According to scalar-relativistic r2SCAN, a free pair of neutral indium and antimony atoms (lowest electronic state found, spin-unrestricted) has an expectation value of the S² operator with the atoms 2.4 Å apart of 2.01 and an expectation value of the S² operator with the atoms 2.6 Å apart of 2.02.

At the rev-vdW-DF2 level, the reaction C2H6* → C2H5* + H* on Al-terminated Al3Ta(110) (remark: this method missed its lab check) shows an activation energy from the adsorbed reactant of 1.61 eV and a saddle-point energy with respect to the gaseous reactant of 1.40 eV.

At the rev-vdW-DF2//r2SCAN+rVV10 level, SiMe3(OMe) adsorbed on amorphous SiO2 with 2.1 OSiMe3 and 2.1 OH per nm² (coverage 0.69 per nm², intact) (remark: not checked against measurements; one small patch, and a learned potential made the glass) shows an adsorption energy, defined as E(adsorbate/surface) − E(surface) − E(free adsorbate) of -0.76 eV.

According to r2SCAN+rVV10, Re (single atom) / free-standing pristine 1L InSe (remark: not checked against measurements; may not be converged) has a trans-sheet penetration energy barrier measured from the deepest adsorption or binding site of 3.25 eV.

According to transition-state theory on ωB97M-V//r2SCAN+rVV10, butanal adsorbed on amorphous MoO3 with 4.1 OH per nm² (a model of molybdenum's native oxide) (1.46 nm² cell, gas at 10 Pa) (remark: not checked against measurements; one patch of a glass that a learned potential made) has a base-10 logarithm of the equilibrium fractional coverage of the intact adsorbate at 250 °C, without reactions of -4.8.

At the CCSD(T)//PBE0-D3(BJ) level, the gas-phase reaction AlMe(NH2)2 → Al(NH2)2 + Me (remark: not checked against measurements) shows a bond dissociation enthalpy (BDE) at 298 K of 353.4 kJ/mol.

According to r2SCAN+rVV10//rev-vdW-DF2, the reaction Ir(MeCp)(cod)(g) → Ir(s) + 37/4 C(s) + 19/4 CH4(g) (cod: 1,5-cyclooctadiene) (remark: this method missed its lab check, putting depositions too far uphill) has a ΔE_rxn (electronic) of -5.86 eV, a Δ_rG at 200 °C, p_i = 1 bar for every gas of -8.53 eV, a Δ_rG at 300 °C, p_i = 1 bar for every gas of -9.02 eV and a Δ_rG at 400 °C, p_i = 1 bar for every gas of -9.50 eV.

According to DFT-r2SCAN, V_O–2H complex near the interface of a-HfO2 on a-InGaZn4O7 (1.8 Å into the amorphous InGaZn4O7 from interface 1) (remark: one site in one model; the passivant doesn't stay bonded at the defect; this method missed its lab check) has an O-H bond distance, charge state +4 of 1.010 Å, a harmonic O–H stretching wavenumber in charge state +4 of 2830 cm^-1, an O-H stretch wavenumber with anharmonic correction, charge +4 of 2312 cm^-1, a harmonic O-D bond-stretching wavenumber, charge state q = +4 of 2060 cm^-1 and an anharmonic ν(O-D), q = +4 of 1799 cm^-1.

At the CCSD(T)//PBE0-D3(BJ) level, the gas-phase reaction CH2I2 → CHI2 + H shows a bond dissociation enthalpy (BDE) at 298 K of 403.8 kJ/mol.

At the rev-vdW-DF2 level, zinc blende aluminum phosphide (remark: has imaginary modes) shows a minimum Al-P distance of 2.378 Å.

At the DFT-HSE06 level, the nitrogen–vacancy centre (N(C)–V(C)) in diamond (carbon) (charge -2, spin 1/2, about Cs symmetry, nucleus: C with 4 C at 1.53 to 1.55 Å, 2.45 Å from the atom with the most spin, mean of 2 alike, the lower in isotropic coupling's size of 2 such) shows a smallest-magnitude principal value of the ¹³C hyperfine tensor of 18.3 MHz, an intermediate-magnitude principal value of the ¹³C hyperfine tensor of 18.5 MHz, a principal ¹³C hyperfine coupling constant of largest magnitude of 26.1 MHz and a core contribution to A_iso(¹³C) of -2.37 MHz.

According to CCSD(T)//ωB97X-D3(BJ), Cl⁻ production by DEA to gas-phase BCl3(PH3) with BCl2(PH3) as the neutral fragment (remark: not checked against measurements) has a thermochemical threshold at 0 K of 0.94 eV.

At the ωB97X-D3(BJ) level, the SiH2Cl2 + N2H4 → SiH2ClNHNH2 + HCl TS (protolysis, gas phase) (singlet path) shows a r_H–Cl (forming bond) of 1.63 Å and a BO_Mayer(H–Cl) of the forming bond of 0.50.

At the r2SCAN+rVV10 level, the reaction O-H* + Ru(chd)(CO)3 → O-Ru(CO)3(chd·H)* (Ru(chd)(CO)3 = tricarbonyl(1,3-cyclohexadiene)ruthenium) on non-crystalline Al2O3 with 7.2 surface OH groups per square nanometer (1.11 nm² cell) (remark: one patch of a glass that a learned potential made; the slab has a lower form) shows a transition-state Bader charge of the reacting O atom of -1.64 e, a transition-state Bader charge of the reacting H atom of 0.19 e, a transition-state Bader charge of the reacting Ru atom of 0.94 e and a transition-state Bader charge of the reacting C atom of -0.18 e.

At the PBEsol on r2SCAN geometries level, Nb on Ru's site in amorphous Ru50Ta50 (mean over sites) (remark: not checked against measurements; a learned potential made the glass; only 2 sites gave a value; sites were chosen for an easy hop of the host's atom) shows a binding energy to a neighboring Ru vacancy (positive = attractive) of 0.16 eV and a vacancy-mediated migration barrier into an adjacent Ru vacancy of 0.31 eV.

According to B3LYP-D4/C-PCM, Si–O bond cleavage in Si(OH)2F-OSiH3 (SiO2 cluster model) by HO2⁻ in aqueous solution with the anion's O–O bond left intact (3 further explicit waters, etchant at 1 mol/L, associative path) (remark: this method missed its lab check) has a Gibbs free energy at 25 °C of the upper point relative to the lower point (points taken from the ωB97M-V barrier) of 75.2 kJ/mol.

According to DFT-HSE06, a substitutional manganese impurity at the lanthanum site (Mn(La)) in hexagonal lanthanum oxide (net spin 2 μB at charge +2 and 3 μB at charge +1) (remark: one charge is never the lowest (negative U); the carrier changes its orbital on the way; from an extrapolated curve; such barriers missed their lab check, and real ones can be far lower) has a classical activation energy for electron capture at charge +2, from the CC diagram of 0.75 eV.

According to transition-state theory on optB88-vdW//r2SCAN+rVV10, the reaction OH* + EtOH → OEt* + H2O (EtOH = ethanol) on non-crystalline Ta2O5 with 4.7 surface OH groups per square nanometer (1.27 nm² cell, gas at 10 Pa) (remark: r2SCAN+rVV10 missed its lab check on sticking probabilities; one patch of a glass that a learned potential made; the slab has a lower form) has an Arrhenius activation energy at 250 °C, relative to the adsorbed state of 0.61 eV, a log10 k_fwd (k_fwd in s⁻¹, adsorbed reactant) at 250 °C of 6.6, a decadic logarithm of the reverse reaction rate constant, k in s⁻¹, at 250 °C of 8.7 and a log10 of the reactive sticking coefficient at 250 °C of -0.2.

According to PBE0-D3(BJ), the gas-phase reaction BF3 + NH3 → BF2(NH2) + HF has an absolute wavenumber of the transition state's imaginary normal mode of 892 cm^-1, a breaking N-H bond length in the transition state of 1.355 Å, a breaking B-F bond length in the transition state of 1.796 Å, a length of the incipient F-H bond at the first-order saddle point of 1.100 Å and a length of the incipient B-N bond at the first-order saddle point of 1.513 Å.

According to LAK on r2SCAN geometries, an O atom (bonded to 2 In and 2 Zn; 3.79 Å from the defect) at an O vacancy (charge 0; the missing O was bonded to 3 In and 1 Zn; nearest metals In at 1.8 Å, Zn at 2.4 Å, In at 2.6 Å, In at 2.7 Å and In at 3.0 Å) in a-In-Zn-O (cation ratio In:Zn = 5:1) (remark: such values missed their lab check; a learned potential made the glass; it may ionize in a larger cell) has a ¹⁷O C_Q of -2.86 MHz.

According to RPBE ΔSCF on r2SCAN+rVV10 geometries, a C atom (in C4HF6; bonded to H and 2 C, and to Ru of the surface) of reacted hexafluorobutadiene (turned into C4HF6 (with H from the slab, on Ru)) on Ru(0001), with a full layer of H in fcc hollows (coverage 0.99 per nm²) (remark: its lab check passed, but had no case like this; other products may be lower) has a C 1s core-level binding energy relative to E_F (calibrated against one experimental peak) of 284.15 eV.

At the scalar-relativistic r2SCAN level, a free pair of neutral sulfur and yttrium atoms (lowest electronic state found, the interaction energy over the bare nuclei's repulsion) (remark: not checked against measurements) shows a φ(r = 1.8 Å) of -0.000260 and a φ(r = 2 Å) of -0.00101.

According to r2SCAN+rVV10, the reaction PH2C(CH3)3(g) → PHC(CH3)3* + H* (dissociative adsorption; PHC(CH3)3 goes to the In atom and H to the P atom) at two top atoms that surface each other across a trough (bare In and bare P) on clean (110)-oriented InP surface (1.47 nm² cell) (remark: its k-points omit Γ, so the gap may be too wide) has a computed gap between the highest occupied and lowest unoccupied levels of the unreacted thin slab (surface states included) of 1.96 eV, a computed E_LUMO − E_HOMO of the thin slab in the TS configuration (surface states counted) of 1.84 eV and a computed final-state thin-slab band gap (products adsorbed, surface states included) of 1.71 eV.

According to DFT-PBEsol, the band of the rock of CH3 bonded to N (the 3rd highest in wavenumber of 3 such; 6 modes per cell) at the reacting site after the step Si-H* + Hf(NMe2)4 → Si-Hf(NMe2)3* + HNMe2 on (2×1)-reconstructed Si0.5Ge0.5(100) surface with each dimer atom capped by a single H (1.2 nm² cell) (remark: one random arrangement of the alloy; the product may have lower forms) has an intensity-weighted mean harmonic frequency of 1038 cm^-1.

According to r2SCAN+rVV10, HfO2:Sm (12.5 cat%) in the monoclinic P21/c phase with compensating V_O on 3.12% of sites (stress-free, one quasi-random Hf28Sm4O62 cell) has a monoclinic β angle of 98.7 ° and a volume per cation of 35.26 Å³.

According to transition-state theory on r2SCAN+rVV10, bis(ethylbenzene)molybdenum adsorbed on a full inhibitor layer of butanal (bound by butanal → C4H7O* + ½ H2; 5.6 per nm²) on clean TiN (100) facet (1.78 nm² cell) (remark: not checked against measurements; its electronic state is in doubt; with estimated vibrations) has an Arrhenius parameter E_a of molecular desorption at 250 °C of 0.57 eV, a log10 A (s⁻¹), molecular desorption, 250 °C of 18.4, a log10 of the molecular desorption rate constant in s⁻¹ at 150 °C of 11.6 and a log10 of the molecular desorption rate constant in s⁻¹ at 250 °C of 12.9.

According to DFT-r2SCAN, a Ga atom (bonded to 4 O; 3.73 Å from the defect) at an O vacancy holding two H (charge 0; as two H on metals; the missing O was bonded to 1 Ga and 3 Zn; nearest metals Zn at 2.0 Å, Zn at 2.1 Å, Ga at 2.6 Å, Zn at 2.8 Å and Zn at 3.3 Å) in non-crystalline In–Ga–Zn oxide with [In]:[Ga]:[Zn] = 1:3:6 (remark: such values missed their lab check; a learned potential made the glass) has a ⁷¹Ga QCC (C_Q) of 8.8 MHz and an EFG asymmetry parameter η of 0.27.

According to RPBE, hexagonal tantalum nitride (TaN) [P-6m2] (WC-type structure, under a constant hydrostatic pressure of 8 GPa, in shear on (0001) along [1-100], other stresses relaxed, stress and strain counted from the hydrostatic state) has a true shear stress τ at γ = 1.4% of 3.40 GPa, a true shear stress τ at γ = 3.5% of 8.42 GPa, a true shear stress τ at γ = 7% of 16.4 GPa, a true shear stress τ at γ = 10.5% of 23.1 GPa, a true shear stress τ at γ = 12.2% of 25.6 GPa and a true shear stress τ at γ = 14% of 27.2 GPa.

At the DD-RSH-CAM level, Mg on Ga's site in β-Ga2O3 [C2/m] (on the 4i site with 6 O neighbours at a mean 2.00 Å) (remark: a lower state may be missing; the carriers may be the host's own; a charge may not be stable; the host's gap may be too wide; this method missed its lab check) shows an ε(+1/0) − E_v of 1.40 eV and an E_c − ε(+1/0) of 4.35 eV.

At the DFT-r2SCAN level, a Zn atom (bonded to 5 O; to 4 O without the defect; 2.00 Å from the defect) at an O vacancy (charge +2; the missing O was bonded to 1 In and 3 Zn; nearest metals Zn at 2.0 Å, Zn at 2.0 Å, Zn at 2.3 Å, In at 2.7 Å and In at 3.3 Å) in a-In-Zn-O (cation ratio In:Zn = 2:1) (remark: such values missed their lab check; a learned potential made the glass) shows a C_Q (e²qQ/h) of ⁶⁷Zn of -14.8 MHz and an EFG asymmetry parameter η of 0.23.

At the RPBE ΔSCF on r2SCAN+rVV10 geometries level, a surface Mo atom (bonded to 2 O and 10 Mo, and to C of the adsorbate; 1.1 Å below the adsorbate-free surface's top heavy atom) beside reacted AlMe2(OiPr) (split into C4H10AlO (on Mo and O) and CH3 (on Mo)) on Mo(110), with half a layer of O in threefold hollows (2×1) (coverage 0.89 per nm²) (remark: its lab check passed, but had no case like this; other products may be lower) shows a Mo 3d5/2 core-level binding energy relative to E_F (calibrated against one experimental peak) of 228.30 eV and a Mo 3d5/2 chemical shift referenced to the substrate's own Mo 3d5/2 line of 0.41 eV.

At the HSE06 on r2SCAN geometries level, an O atom (neighbours Zn at 1.92 Å (which has 4 O), Ga at 1.94 Å (5 O), In at 2.19 Å (5 O), In at 2.35 Å (6 O); 3.21 Å from the defect) at an O vacancy (charge +2; the missing O was bonded to 1 Ga and 2 Zn; nearest metals Zn at 2.4 Å, Ga at 2.5 Å, Zn at 2.7 Å, Zn at 3.0 Å and Zn at 3.4 Å) in non-crystalline In–Ga–Zn oxide with [In]:[Ga]:[Zn] = 5:1:3 (remark: such values missed their lab check; a learned potential made the glass; includes a lasting rearrangement of the glass) shows a ¹⁷O C_Q of -2.00 MHz and an EFG asymmetry parameter η of 0.29.